CHCOH(ads) on Rh(211) by detailed balance with unit sticking on RPBE//rev-vdW-DF2 (remark: the same calculation in rev-vdW-DF2 missed its lab check on binding energies) → log10 k_des (s⁻¹) at 200 °C -10.3, log10 k_des (s⁻¹) at 300 °C -5.3, log10 k_des (s⁻¹) at 400 °C -1.8
SiH3N(CH3)2 on Si-terminated C54-TiSi2(111) by detailed balance with unit sticking on rev-vdW-DF2 (remark: this method missed its lab check on binding energies; some starts fell apart, so it may be short-lived) → log10 k_des (s⁻¹) at 200 °C 7.6, log10 k_des (s⁻¹) at 300 °C 9.4, log10 k_des (s⁻¹) at 400 °C 10.7
tmeda adsorbed on Ni/Si-terminated NiSi(010) (axes b < a < c), tmeda: tetramethylethylenediamine by detailed balance with unit sticking on r²SCAN+rVV10//rev-vdW-DF2 (remark: the same calculation in rev-vdW-DF2 missed its lab check on binding energies) → log10 k_des (s⁻¹) at 200 °C 0.5, log10 k_des (s⁻¹) at 300 °C 3.7, log10 k_des (s⁻¹) at 400 °C 5.9
adsorbed Br atom on the Si-terminated TiSi(210) surface (b < c < a) by detailed balance with unit sticking on RPBE//rev-vdW-DF2 (remark: the same calculation in rev-vdW-DF2 missed its lab check on binding energies) → log10 k_des (s⁻¹) at 200 °C -15.3, log10 k_des (s⁻¹) at 300 °C -10.2, log10 k_des (s⁻¹) at 400 °C -6.6
Ni(CO)4 on Si-terminated NiSi2(111) by detailed balance with unit sticking on r²SCAN+rVV10//rev-vdW-DF2 (remark: the same calculation in rev-vdW-DF2 missed its lab check on binding energies) → log10 k_des (s⁻¹) at 200 °C 12.1, log10 k_des (s⁻¹) at 300 °C 12.7, log10 k_des (s⁻¹) at 400 °C 13.1
CH3CHCH2(ads) on Mo(321) by detailed balance with unit sticking on r²SCAN+rVV10//rev-vdW-DF2 (remark: the same calculation in rev-vdW-DF2 missed its lab check on binding energies) → log10 k_des (s⁻¹) at 200 °C -4.3, log10 k_des (s⁻¹) at 300 °C -0.5, log10 k_des (s⁻¹) at 400 °C 2.1
AlH2Cl on Al-terminated RuAl(100) by detailed balance with unit sticking on RPBE//rev-vdW-DF2 (remark: the same calculation in rev-vdW-DF2 missed its lab check on binding energies) → log10 k_des (s⁻¹) at 200 °C -2.3, log10 k_des (s⁻¹) at 300 °C 1.1, log10 k_des (s⁻¹) at 400 °C 3.4
O3(ads) on Cu(111) by detailed balance with unit sticking on r²SCAN+rVV10//rev-vdW-DF2 (remark: the same calculation in rev-vdW-DF2 missed its lab check on binding energies; some starts fell apart, so it may be short-lived) → log10 k_des (s⁻¹) at 200 °C -14.6, log10 k_des (s⁻¹) at 300 °C -9.1, log10 k_des (s⁻¹) at 400 °C -5.3
CH2CO adsorbed on Ru(10-11) by detailed balance with unit sticking on optB88-vdW//rev-vdW-DF2 (remark: the same calculation in rev-vdW-DF2 missed its lab check on binding energies) → log10 k_des (s⁻¹) at 200 °C -7.6, log10 k_des (s⁻¹) at 300 °C -3.1, log10 k_des (s⁻¹) at 400 °C 0.0
1,3-cyclohexadiene adsorbed on W(110), chd: 1,3-cyclohexadiene by detailed balance with unit sticking on r²SCAN+rVV10//rev-vdW-DF2 (remark: the same calculation in rev-vdW-DF2 missed its lab check on binding energies) → log10 k_des (s⁻¹) at 200 °C -16.1, log10 k_des (s⁻¹) at 300 °C -10.1, log10 k_des (s⁻¹) at 400 °C -5.9
Ni(iPr-dad)2 adsorbed on Al/Ni-terminated NiAl(110), iPr-dad: 1,4-diisopropyl-1,4-diazabutadiene by detailed balance with unit sticking on optB88-vdW//rev-vdW-DF2 (remark: the same calculation in rev-vdW-DF2 missed its lab check on binding energies) → log10 k_des (s⁻¹) at 200 °C 4.4, log10 k_des (s⁻¹) at 300 °C 6.8, log10 k_des (s⁻¹) at 400 °C 8.5
H2O adsorbed on Al/Ir-terminated IrAl(110) by detailed balance with unit sticking on RPBE//rev-vdW-DF2 (remark: the same calculation in rev-vdW-DF2 missed its lab check on binding energies) → log10 k_des (s⁻¹) at 200 °C 13.4, log10 k_des (s⁻¹) at 300 °C 13.6, log10 k_des (s⁻¹) at 400 °C 13.8
SiCl3F adsorbed on Si-terminated TaSi2(10-12) by detailed balance with unit sticking on optB88-vdW//rev-vdW-DF2 (remark: the same calculation in rev-vdW-DF2 missed its lab check on binding energies) → log10 k_des (s⁻¹) at 200 °C 11.3, log10 k_des (s⁻¹) at 300 °C 12.1, log10 k_des (s⁻¹) at 400 °C 12.6
F* on Si-terminated tetragonal MoSi2(112) by detailed balance with unit sticking on RPBE//rev-vdW-DF2 (remark: the same calculation in rev-vdW-DF2 missed its lab check on binding energies) → log10 k_des (s⁻¹) at 200 °C -40.5, log10 k_des (s⁻¹) at 300 °C -30.9, log10 k_des (s⁻¹) at 400 °C -24.1
atomic F adsorbed on N-terminated ε-TaN(10-11) by detailed balance with unit sticking on optB88-vdW//rev-vdW-DF2 (remark: the same calculation in rev-vdW-DF2 missed its lab check on binding energies) → log10 k_des (s⁻¹) at 200 °C -51.9, log10 k_des (s⁻¹) at 300 °C -40.3, log10 k_des (s⁻¹) at 400 °C -32.2
Al(CH3CH(CH2)CH3)I2* on Al-terminated γ-TiAl(110) by detailed balance with unit sticking on optB88-vdW//rev-vdW-DF2 (remark: the same calculation in rev-vdW-DF2 missed its lab check on binding energies; some starts fell apart, so it may be short-lived) → log10 k_des (s⁻¹) at 200 °C -2.5, log10 k_des (s⁻¹) at 300 °C 1.1, log10 k_des (s⁻¹) at 400 °C 3.6
SiH3CH3 adsorbed on Si-terminated ZrSi2(021) (axes c < a < b) by detailed balance with unit sticking on optB88-vdW//rev-vdW-DF2 (remark: the same calculation in rev-vdW-DF2 missed its lab check on binding energies) → log10 k_des (s⁻¹) at 200 °C 10.7, log10 k_des (s⁻¹) at 300 °C 11.5, log10 k_des (s⁻¹) at 400 °C 12.0
CH3CHCH2 adsorbed on Si-terminated CoSi2(111) by detailed balance with unit sticking on r²SCAN+rVV10//rev-vdW-DF2 (remark: the same calculation in rev-vdW-DF2 missed its lab check on binding energies) → log10 k_des (s⁻¹) at 200 °C 8.1, log10 k_des (s⁻¹) at 300 °C 9.7, log10 k_des (s⁻¹) at 400 °C 10.8
adsorbed AlH2(acac) on the mixed Al/Co-terminated CoAl(110) surface, acac: acetylacetonate by detailed balance with unit sticking on rev-vdW-DF2 (remark: this method missed its lab check on binding energies; some starts fell apart, so it may be short-lived) → log10 k_des (s⁻¹) at 200 °C -18.6, log10 k_des (s⁻¹) at 300 °C -12.3, log10 k_des (s⁻¹) at 400 °C -7.8
SiH4 on Si-terminated NbSi2(10-12) by detailed balance with unit sticking on r²SCAN+rVV10//rev-vdW-DF2 (remark: the same calculation in rev-vdW-DF2 missed its lab check on binding energies; some starts fell apart, so it may be short-lived) → log10 k_des (s⁻¹) at 200 °C 6.7, log10 k_des (s⁻¹) at 300 °C 8.3, log10 k_des (s⁻¹) at 400 °C 9.4
MoOBr3 on Si-terminated Mo3Si(110) by detailed balance with unit sticking on optB88-vdW//rev-vdW-DF2 (remark: the same calculation in rev-vdW-DF2 missed its lab check on binding energies; some starts fell apart, so it may be short-lived) → log10 k_des (s⁻¹) at 200 °C -17.1, log10 k_des (s⁻¹) at 300 °C -10.7, log10 k_des (s⁻¹) at 400 °C -6.3
H2O on Al-terminated Al3Ti(110) by detailed balance with unit sticking on RPBE//rev-vdW-DF2 (remark: the same calculation in rev-vdW-DF2 missed its lab check on binding energies) → log10 k_des (s⁻¹) at 200 °C 13.3, log10 k_des (s⁻¹) at 300 °C 13.5, log10 k_des (s⁻¹) at 400 °C 13.7
PH3(ads) on Ir(111) by detailed balance with unit sticking on rev-vdW-DF2 (remark: this method missed its lab check on binding energies; some starts fell apart, so it may be short-lived) → log10 k_des (s⁻¹) at 200 °C -3.6, log10 k_des (s⁻¹) at 300 °C -0.3, log10 k_des (s⁻¹) at 400 °C 1.9
TaI5 on Al-terminated Al3Ta(110) by detailed balance with unit sticking on RPBE//rev-vdW-DF2 (remark: the same calculation in rev-vdW-DF2 missed its lab check on binding energies; some starts fell apart, so it may be short-lived) → log10 k_des (s⁻¹) at 200 °C 6.9, log10 k_des (s⁻¹) at 300 °C 8.7, log10 k_des (s⁻¹) at 400 °C 10.0
CH3N(CH3)CHCHN(CH3)CH3 adsorbed on Ni-terminated δ-Ni2Si(100) (axes b < a < c) by detailed balance with unit sticking on optB88-vdW//rev-vdW-DF2 (remark: the same calculation in rev-vdW-DF2 missed its lab check on binding energies) → log10 k_des (s⁻¹) at 200 °C -6.4, log10 k_des (s⁻¹) at 300 °C -2.0, log10 k_des (s⁻¹) at 400 °C 1.0
cyclic surface species cyclo[CH2CH2CH2CH2CH2CH2] on the mixed nitrogen/titanium-terminated TiN(100) face by detailed balance with unit sticking on r²SCAN+rVV10//rev-vdW-DF2 (remark: the same calculation in rev-vdW-DF2 missed its lab check on binding energies) → log10 k_des (s⁻¹) at 200 °C 9.6, log10 k_des (s⁻¹) at 300 °C 10.5, log10 k_des (s⁻¹) at 400 °C 11.1
CH4 adsorbed on the Al/Rh-terminated RhAl(110) surface by detailed balance with unit sticking on optB88-vdW//rev-vdW-DF2 (remark: the same calculation in rev-vdW-DF2 missed its lab check on binding energies) → log10 k_des (s⁻¹) at 200 °C 11.0, log10 k_des (s⁻¹) at 300 °C 11.1, log10 k_des (s⁻¹) at 400 °C 11.1
SiH3Cl adsorbed on Si-terminated tetragonal WSi2(112) by detailed balance with unit sticking on r²SCAN+rVV10//rev-vdW-DF2 (remark: the same calculation in rev-vdW-DF2 missed its lab check on binding energies) → log10 k_des (s⁻¹) at 200 °C 11.8, log10 k_des (s⁻¹) at 300 °C 12.2, log10 k_des (s⁻¹) at 400 °C 12.5
C2H6(ads) on Pt(111) by detailed balance with unit sticking on r²SCAN+rVV10//rev-vdW-DF2 (remark: the same calculation in rev-vdW-DF2 missed its lab check on binding energies) → log10 k_des (s⁻¹) at 200 °C 10.2, log10 k_des (s⁻¹) at 300 °C 10.8, log10 k_des (s⁻¹) at 400 °C 11.2
cyclo[C(CH2CH3)(SiI3)CHCHCHCH] adsorbed on the mixed Ru/Si-terminated (110) surface of CsCl-type RuSi by detailed balance with unit sticking on rev-vdW-DF2 (remark: this method missed its lab check on binding energies) → log10 k_des (s⁻¹) at 200 °C 3.9, log10 k_des (s⁻¹) at 300 °C 6.4, log10 k_des (s⁻¹) at 400 °C 8.1
single adsorbed F atom on Si-terminated PtSi(011), cell axes ordered b < a < c by detailed balance with unit sticking on rev-vdW-DF2 (remark: this method missed its lab check on binding energies) → log10 k_des (s⁻¹) at 200 °C -45.4, log10 k_des (s⁻¹) at 300 °C -34.9, log10 k_des (s⁻¹) at 400 °C -27.6
Sc(Me-amd)Cp2 adsorbed on Al/Sc-terminated Al3Sc(111), Me-amd: N,N'-dimethylacetamidinate by detailed balance with unit sticking on rev-vdW-DF2 (remark: this method missed its lab check on binding energies) → log10 k_des (s⁻¹) at 200 °C 6.7, log10 k_des (s⁻¹) at 300 °C 8.8, log10 k_des (s⁻¹) at 400 °C 10.3